Compound; Space group; Case; Theory; Remark; Average outward displacement of the defect's nearest neighbors [Å]; Largest displacement of a host atom [Å]
Ba2InGa3Ge4 (barium indium gallium germanide); P-4m2; neutral Ga vacancy (V_Ga) (5-fold site), 30-atom cell; r²SCAN; -; 0.101; 0.257
ScAuIn5 intermetallic; P4/mmm; neutral In vacancy (V_In) (12-fold site), 28-atom cell; r²SCAN; -; -0.116; 0.286
SrAu6Ga2 intermetallic; C2/m; neutral Sr vacancy (V_Sr), 36-atom cell; r²SCAN; -; -0.022; 0.049
As2Se3; C2/m; neutral Se vacancy (site 2 of 3), 30-atom cell; rev-vdW-DF2; doubtful: the cell's symmetry or starting geometry may have kept it from a lower structure; 0.209; 0.555
Cs2CdS2 (cesium cadmium sulfide); Ibam; neutral Cd vacancy (V_Cd), 50-atom cell; r²SCAN; -; 0.260; 0.381
YbRu2P2; I4/mmm; neutral P-on-Ru antisite, 25-atom cell; r²SCAN; -; 0.163; 0.481
Ti4MnCu intermetallic; P4/mmm; neutral antisite Cu on the Mn sublattice (Cu_Mn), 24-atom cell; r²SCAN; -; 0.064; 0.064
YAg6Al4 intermetallic; P-6m2; neutral Al vacancy (V_Al) (10-fold site), 33-atom cell; r²SCAN; -; -0.107; 0.701
RbLaSiC4N8; I-4; neutral N vacancy (3-fold site), 30-atom cell; HSE06; -; -0.749; 0.854
MgZnGe3O8; Cm; neutral Ge vacancy (V_Ge) (site 1 of 2), 26-atom cell; r²SCAN; -; 0.163; 0.318
Ba7Bi3O2 (barium bismuth oxide); I4/mmm; neutral O vacancy (V_O), 24-atom cell; r²SCAN; -; 0.095; 0.194
V2Ru3Ir3 intermetallic; P-6m2; neutral antisite Ir on the vanadium sublattice (Ir_V) (site 2 of 2), 24-atom cell; r²SCAN; -; 0.008; 0.080
Rb2ThAg2Se4 (rubidium thorium silver selenide); C2/m; neutral Ag vacancy (V_Ag), 27-atom cell; r²SCAN; -; -0.049; 0.113
Ru4IrNiAl4 intermetallic; P4mm; neutral antisite Ni on the Ir sublattice (Ni_Ir), 40-atom cell; r²SCAN; -; -0.072; 0.247
CrAg7 intermetallic; Fm-3m; neutral Ag vacancy (V_Ag) (next to 12 Ag), 32-atom cell; r²SCAN; -; -0.039; 0.039
In5Al2Sb7 (indium aluminum antimonide); Imm2; neutral Sb vacancy (V_Sb) (site 2 of 4), 28-atom cell; r²SCAN; -; -0.343; 0.675
SrPd4Al8 intermetallic; C2/m; neutral Al vacancy (V_Al) (10-fold site), 26-atom cell; r²SCAN; -; -0.011; 0.140
HfZr3Bi4 intermetallic; Pmmn; neutral antisite Zr on the Hf sublattice (Zr_Hf), 32-atom cell; r²SCAN; -; 0.007; 0.021
TaMoCuAl8 intermetallic; Cm; neutral Al vacancy (V_Al) (next to 8 Al, 2 Mo and 2 Ta), 33-atom cell; r²SCAN; -; -0.029; 0.146
CdZnIn4O8; R3m; neutral In vacancy (6-fold site), 28-atom cell; r²SCAN; -; 0.182; 0.354
Sr3Ni3Ga4 intermetallic; R3m; neutral Ga vacancy (V_Ga) (6-fold site), 30-atom cell; r²SCAN; -; -0.021; 0.099
CaMg2Pd9; P4/mmm; neutral Pd vacancy (site 1 of 4), 24-atom cell; r²SCAN; -; 0.011; 0.020
SnGe6Si9; Pm; neutral antisite Sn on the Si sublattice (Sn_Si) (site 2 of 9), 32-atom cell; r²SCAN; -; 0.144; 0.176
PtSSe; P-3m1; neutral Se vacancy, 24-atom cell; r2SCAN+D3(BJ); -; 0.002; 0.042